DFT results

PSeYZr (space group #160), neutral Y-site vacancy, 28-atom supercell, referenced to the pure elements
functional: PET-OMat-S (machine-learned potential)
defect formation energy: 2.82 eV

CaInMgZn<sub>4</sub> (space group #119)
functional: GGA-PBEsol
volume per atom: 18.8 Å³/atom

Ir<sub>9</sub>Ta<sub>2</sub>Zr (space group #123), neutral Ir-site vacancy (site 3 of 4), supercell size: 24 atoms
functional: GGA-PBEsol
density of states N(E) averaged over approximately E<sub>F</sub> ± 0.4 eV: 0.595 states/eV per atom

CuF<sub>6</sub>LiSr (space group #149), neutral He interstitial, supercell size: 27 atoms
functional: r2SCAN+rVV10
net μ<sub>spin</sub> per cell: 6 μB
maximum local spin moment: 1.242 μB

Mg<sub>2</sub>Pt<sub>3</sub>Ta (space group #123)
functional: LDA
density of states N(E) averaged over approximately E<sub>F</sub> ± 0.4 eV: 0.406 states/eV per atom

Al<sub>6</sub>CuNi<sub>3</sub>Pt<sub>2</sub> (space group #8)
functional: SG4
density of states N(E) averaged over approximately E<sub>F</sub> ± 0.4 eV: 0.314 states/eV per atom

Al<sub>3</sub>Hf<sub>3</sub>PdRh<sub>2</sub> (space group #157)
functional: r2SCAN+SOC
density of states N(E) averaged over approximately E<sub>F</sub> ± 0.4 eV: 0.439 states/eV per atom

Pt3Cu (space group P4/mmm), (110) surface, 9.7 Å film
functional: HISS
remark: doubtful: it includes the strain energy of another functional's geometry
surface energy: 1.97 J m-2

In<sub>2</sub>S<sub>4</sub>Te (space group #87)
functional: r²SCAN
ΔE<sub>f</sub>: -0.52 eV per atom

(1 0 1) ordered Zr<sub>2</sub>Ge<sub>0.5</sub>Si<sub>0.5</sub> surface (space group #124), film thickness 8.3 Å
functional: LDA
remark: doubtful: it includes the strain energy of another functional's geometry
surface energy: 2.22 J m-2

AsSb<sub>2</sub>Se<sub>2</sub> (space group #12), sheet, 1 monolayer
functional: HSE06+D3
nearest-neighbor distance averaged over all atoms: 2.530 Å
vertical height h between the lowest and highest atoms: 2.665 Å
cell length a: 3.990 Å
cell length b: 24.01 Å

Zr2Ru3NiSi2Ge (space group Amm2)
functional: GGA-PBEsol
density of states N(E) averaged over approximately E<sub>F</sub> ± 0.4 eV: 0.612 states/eV per atom
polycrystalline shear modulus in the Voigt-Reuss-Hill approximation: 70.53 GPa
Hill-averaged Young's modulus: 189.8 GPa
highest Gamma-point phonon wavenumber of the calculated cell: 426.9 cm^-1
polycrystalline Poisson's ratio ν (Hill average): 0.345
v<sub>L</sub> (polycrystal): 5.977 km s⁻¹

AsMgPd<sub>2</sub>, (001) film, film thickness ~8 Å, plane indexed on the ordered lattice, Cd replacing the outermost Mg atoms
functional: HSE12s
electron work function: 4.75 eV

Pd<sub>12</sub>Sn<sub>3</sub>W (space group #123), neutral Pd-site vacancy (site 5 of 5), supercell size: 32 atoms
functional: GGA-PBEsol
density of states N(E) averaged over approximately E<sub>F</sub> ± 0.4 eV: 0.523 states/eV per atom

BaAu2GeTe4 (space group I222), (010) surface, 7.9 Å film
functional: optPBE-vdW
remark: doubtful: it includes the strain energy of another functional's geometry
surface energy: 0.24 J m-2

Ti4AlN3 (space group P63/mmc), Sb substituting for Al, 25% Sb
functional: r²SCAN
cell length a: 3.011 Å
c-axis length: 23.32 Å
mean distance between the dopant and its 12 nearest neighbours: 2.942 Å
relative variation of the volume per atom: 1.357 %